DFT (LDA) predicts that In2GaAlO6 [Cm] ((001) biaxial strain, ε = +2%) has a strain-induced change in total energy of 6.318 meV atom⁻¹ and a mean biaxial stress (tension positive) of 4.480 GPa.
SevenNet-0 (machine-learned potential) gives an isolated sheet of WReS4 (uniaxial ΔL/L0 = -1% along the in-plane direction orthogonal to a shortest lattice vector) a strain-induced change in total energy of 0.590 meV atom⁻¹ and a 2D uniaxial stress σ (positive in tension) of -0.669 N/m.
PET-OMat-S (machine-learned potential) predicts that ordered Ga0.4Al0.6As [R3m] ((10-10) biaxial strain, ε = -4.5%) has a strain-induced change in total energy of 43.06 meV atom⁻¹ and a mean biaxial stress (tension positive) of -6.684 GPa.
DFT-PBE predicts that Mg3HgO4 [Cmmm] (-2.25% biaxial strain in the (100) plane, other dimensions held) has a strain-induced change in total energy of 12.50 meV atom⁻¹ and a mean biaxial stress (tension positive) of -8.043 GPa.
GFN1-xTB (tight binding) predicts that Ti3VWC5 [R3m] (+3% [0001]/[1-100] shear strain) has a strain-induced change in total energy of 4.314 meV atom⁻¹ and a τ of 4.911 GPa.
DFT-PBE gives ordered Ge0.25Si0.75 [Pm] (under biaxial strain of -4.5% in the (001) plane, other dimensions fixed) (remark: doubtful) a strain-induced change in total energy of 63.09 meV atom⁻¹.
DFT-PBE gives InS [I4/mcm] (-0.75% uniaxial strain along [001]) a strain-induced change in total energy of 0.401 meV atom⁻¹ and a uniaxial stress σ (positive in tension) of -0.576 GPa.
rigid-ion Morse (force field) gives BaCaTi2O6 [P4/mmm] ((001) biaxial strain, ε = +3%) a strain-induced change in total energy of 15.84 meV atom⁻¹ and a mean biaxial stress (tension positive) of 6.663 GPa.
PBE+D3(BJ) predicts that PbSiP2 [P3m1] ((0001) biaxial strain, ε = -1%) has a strain-induced change in total energy of 2.240 meV atom⁻¹ and a mean biaxial stress (tension positive) of -1.339 GPa.
Stillinger-Weber (force field) gives zinc sulfide [P3m1] ((0001) biaxial strain, ε = -1.2%) a strain-induced change in total energy of 2.092 meV atom⁻¹ and a mean biaxial stress (tension positive) of -1.534 GPa.
DFT-r2SCAN gives ordered Cd0.375Zn0.625S [P3m1] ([1-100] axis strained by +3%, remaining dimensions unchanged) a strain-induced change in total energy of 5.501 meV atom⁻¹ and a uniaxial stress σ (positive in tension) of 2.878 GPa.
PET-OMat-S (machine-learned potential) gives Li3SbNi2O6 [C2/c] ((100) biaxial strain, ε = -0.75%) a strain-induced change in total energy of 1.038 meV atom⁻¹ and a mean biaxial stress (tension positive) of -2.273 GPa.
PET-OMat-S+D3(BJ) (machine-learned potential) predicts that I-AuBr [I41/amd] (-1% biaxial strain in the (110) plane) has a strain-induced change in total energy of 0.222 meV atom⁻¹ and a mean biaxial stress (tension positive) of -0.125 GPa.
DFT-PBEsol predicts that In3PSb2 [Imm2] (-0.75% strain applied along the [100] axis) has a strain-induced change in total energy of 0.363 meV atom⁻¹ and a uniaxial stress σ (positive in tension) of -0.488 GPa.
BLYP+D3 gives KAlTe2 [I4/mcm] ((001) biaxial strain, ε = -1%) a strain-induced change in total energy of 1.001 meV atom⁻¹ and a mean biaxial stress (tension positive) of -0.499 GPa.
DFT-PBE predicts that ScPb2NbO6 [Amm2] (+1% biaxial strain in the (100) plane) has a strain-induced change in total energy of 0.859 meV atom⁻¹ and a mean biaxial stress (tension positive) of 1.196 GPa.
PET-OMAD-S+D3(BJ) (machine-learned potential) predicts that ordered InSe0.5S0.5 [R3m] ((0001) biaxial strain, ε = +1.5%) has a strain-induced change in total energy of 3.347 meV atom⁻¹ and a mean biaxial stress (tension positive) of 1.277 GPa.
SevenNet-l3i5 (machine-learned potential) gives barium manganate(V) [R-3m] (+1.5% strain applied along the [0001] axis) a strain-induced change in total energy of 0.976 meV atom⁻¹ and a uniaxial stress σ (positive in tension) of 1.288 GPa.
DFT-PBE gives MoFe2B4 [Immm] ((100) biaxial strain, ε = +2.25%) (remark: doubtful) a strain-induced change in total energy of 14.72 meV atom⁻¹.
CHGNet 0.3.0 (machine-learned potential) gives bronze-phase titanium dioxide (+3.6% strain applied along the [001] axis) a strain-induced change in total energy of 6.820 meV atom⁻¹ and a uniaxial stress σ (positive in tension) of 4.721 GPa.
GFN1-xTB (tight binding) predicts that ordered AlP0.75As0.25 [R3m] ([1-100] axis strained by -3%, remaining dimensions unchanged) has a strain-induced change in total energy of 7.840 meV atom⁻¹ and a uniaxial stress σ (positive in tension) of -4.000 GPa.
DFT-r2SCAN predicts that HfZrNb2O8 [Amm2] (under biaxial strain of +2% in the (001) plane, other dimensions fixed) has a strain-induced change in total energy of 16.29 meV atom⁻¹ and a mean biaxial stress (tension positive) of 11.99 GPa.
MACE-MPA-0 (machine-learned potential) predicts that Mg2ZnO3 [P-3m1] (+0.8% strain applied along the [1-100] axis) has a strain-induced change in total energy of 0.457 meV atom⁻¹ and a uniaxial stress σ (positive in tension) of 1.852 GPa.
DFT-r2SCAN gives CdSnO3 [C2/m] (-2.4% uniaxial strain along [010]) a strain-induced change in total energy of 5.155 meV atom⁻¹ and a uniaxial stress σ (positive in tension) of -4.877 GPa.